formula	theory	remark	log10 of the desorption rate constant in s⁻¹ at 200 °C	log10 of the desorption rate constant in s⁻¹ at 300 °C	log10 of the desorption rate constant in s⁻¹ at 400 °C
AlH3 adsorbed on Co(0001)	detailed balance with unit sticking on RPBE//rev-vdW-DF2	the same calculation in rev-vdW-DF2 missed its lab check on binding energies; some starts fell apart, so it may be short-lived	-0.4	2.5	4.5
BH2OC(CH3)(CHC(CH3)(O))(ads) on Ru(0001)	detailed balance with unit sticking on optB88-vdW//rev-vdW-DF2	the same calculation in rev-vdW-DF2 missed its lab check on binding energies	-7.9	-3.1	0.2
CH3CH2CH3 adsorbed on W(110)	detailed balance with unit sticking on r2SCAN+rVV10//rev-vdW-DF2	the same calculation in rev-vdW-DF2 missed its lab check on binding energies	10.5	11.3	11.8
Mo/N-terminated β-Mo2N(001) with adsorbed Mo(CO)6	detailed balance with unit sticking on r2SCAN+rVV10//rev-vdW-DF2	the same calculation in rev-vdW-DF2 missed its lab check on binding energies	-24.2	-16.5	-11.2
CH3C(CH2)OH adsorbate on RuAl(100), Al-terminated	detailed balance with unit sticking on r2SCAN+rVV10//rev-vdW-DF2	the same calculation in rev-vdW-DF2 missed its lab check on binding energies	4.6	6.9	8.5
Al/Sc-terminated Al3Sc(111) with adsorbed CH3C(O)CHCCH2	detailed balance with unit sticking on rev-vdW-DF2	this method missed its lab check on binding energies	-14.8	-8.8	-4.7
CH3CH2CH2CH3/Ir(211)	detailed balance with unit sticking on optB88-vdW//rev-vdW-DF2	the same calculation in rev-vdW-DF2 missed its lab check on binding energies	7.5	8.9	9.8
AlF3 adsorbed on Al-terminated γ-TiAl(110)	detailed balance with unit sticking on r2SCAN+rVV10//rev-vdW-DF2	the same calculation in rev-vdW-DF2 missed its lab check on binding energies; the slab's lower magnetic state isn't used	-9.0	-4.6	-1.5